{"compound": "zinc-blende boron nitride", "system": "B vacancy paired with S incorporated on the N sublattice, minimum-energy configuration at every charge state", "method": "HSE06", "remark": "not checked against measurements", "lowest principal value of the elastic dipole tensor for q = -2, E_F = E_VBM (positive = expansive) [eV]": 11.5, "intermediate principal component of the defect elastic dipole in charge state -2, Fermi energy at the valence-band maximum, positive for a defect that expands the host [eV]": 28.0, "highest elastic dipole principal value for the defect with charge -2, Fermi level at the top of the valence band (expansion positive) [eV]": 28.0}
{"compound": "C-type yttrium(III) oxide", "system": "Co incorporated on the Y sublattice, minimum-energy configuration at every charge state", "method": "DD-r²SCAN", "remark": "the supercell may bias an open shell's anisotropy; not checked against measurements", "lowest principal value of the elastic dipole tensor for q = -1, E_F = E_VBM (positive = expansive) [eV]": -7.0, "intermediate principal component of the defect elastic dipole in charge state -1, Fermi energy at the valence-band maximum, positive for a defect that expands the host [eV]": -7.0, "highest elastic dipole principal value for the defect with charge -1, Fermi level at the top of the valence band (expansion positive) [eV]": -3.1}
{"compound": "4H-carborundum", "system": "F incorporated on the C sublattice paired with Al incorporated on the Si sublattice, minimum-energy configuration at every charge state", "method": "r²SCAN", "remark": "not checked against measurements", "lowest principal value of the force dipole tensor at defect charge q = 0 (positive when it dilates the crystal) [eV]": -1.6, "median of the three elastic dipole tensor eigenvalues for the defect with charge 0 (positive when the crystal tends to expand) [eV]": 9.0, "highest principal component of the elastic dipole tensor, P_max (charge state 0, positive for expansion of the host) [eV]": 23.4}
{"compound": "wurtzite GaN", "space_group": "P63mc", "system": "As on N's site next to Cd on Ga's site, in its lowest form at each charge", "method": "DD-r²SCAN", "remark": "the pair may not be bound; not checked against measurements", "lowest principal value of the elastic dipole tensor for q = -1, E_F = E_VBM (positive = expansive) [eV]": 31.0, "intermediate principal component of the defect elastic dipole in charge state -1, Fermi energy at the valence-band maximum, positive for a defect that expands the host [eV]": 33.1, "highest elastic dipole principal value for the defect with charge -1, Fermi level at the top of the valence band (expansion positive) [eV]": 33.1}